Simulation summary

Within ωB97X-D3(BJ), gaseous AlMe(OH)2⁺ (doublet, cation of: dihydroxo(methyl)aluminium) is found to have an aluminum–carbon distance of 2.247 angstrom, an Al–O interatomic distance (central atom to ligand) of 1.635 angstrom, an angle C-Al-O of 102 ° and an O–Al–O angle of 157 °.
Within ωB97X-D3(BJ), the product-side complex on the gas-phase ligand-exchange pathway from Al(C2H5)3 + Al(CH3)3 to Al(C2H5)2(CH3) + Al(C2H5)(CH3)2 (singlet state) is found to have a Al-C distance (shorter bond that the reaction breaks) of 2.12 Å, a Al-C Mayer bond order (shorter bond that the reaction breaks) of 0.60, a Al-C distance (longer bond that the reaction breaks) of 3.67 Å, a Al-C Mayer bond order (longer bond that the reaction breaks) of 0.00, an aluminum–carbon distance of the shorter bond formed during the reaction of 1.96 angstrom and a bond order from Mayer analysis of the shorter Al–C bond formed on going from reactants to products of 1.09.
the reactant complex of the gas-phase ligand exchange Ru(C2H5)Cp(CO)2 + AlCl3 → Ru(C2H5)Cl(CO)2 + AlCpCl2 (singlet state) was studied in ωB97X-D3(BJ), where its Al–C distance (bond formed in the reaction) equals 4.18 angstrom and its MBO(Al–C) for the bond formed during the reaction equals 0.00.
Within ωB97X-D3(BJ), the transition state of the gas-phase ligand exchange Pt(CH2CHCH2)2 + Al(CH3)3 → Pt(CH2CHCH2)(CH3) + Al(CH2CHCH2)(CH3)2 (singlet path) is found to have a length of the developing aluminum–carbon bond of 2.27 angstrom and a Mayer bond order of the incipient Al···C bond of 0.55.
gaseous AlMe(OEt) (name: ethoxo(methyl)aluminium) was studied in ωB97X-D3(BJ), where its Al–C interatomic distance (central atom to ligand) equals 1.964 angstrom, its aluminum–oxygen distance equals 1.699 angstrom and its angle C-Al-O equals 115 °.
the transition state for Al(CH3)3 + Si(OH)(NH2)3 → Al(OSi(NH2)3)(CH3)2 + CH4 in the gas phase (singlet path; second reactant: a molecular model of a silanol on nitride; surface modeled: silicon nitride) was studied in ωB97X-D3(BJ), where its distance between the Al and C atoms of the bond being broken equals 2.12 angstrom, its MBO of the breaking Al–C bond equals 0.69, its distance between the H and O atoms of the bond being broken equals 1.16 angstrom, its MBO of the breaking H–O bond equals 0.47, its length of the developing aluminum–oxygen bond equals 1.88 angstrom and its Mayer bond order of the incipient Al···O bond equals 0.59.
gaseous AlMe3(py) (py: pyridine) was studied in PBE0-D3(BJ), where its d_Al-C (central atom-ligand bond) equals 1.981 angstrom, its d_Al-N (central atom-ligand bond) equals 2.057 angstrom, its intrinsic atomic orbital charge on the central Al equals 1.06 e and its q(Al) of the central atom from Bader analysis equals 2.35 e.
Within PBE0-D3(BJ), gaseous [AlMe2(NEt2)]2 is found to have a d_Al-C (central atom-ligand bond) of 1.970 angstrom, a min. d(Al-N) (central atom–ligand) of 1.971 angstrom, a largest Al-N separation between central Al and a ligand N of 1.982 angstrom, an intrinsic atomic orbital charge on the central Al of 1.07 e, a q(Al) of the central atom from Bader analysis of 2.38 e and a distance between the two central atoms of 2.778 angstrom.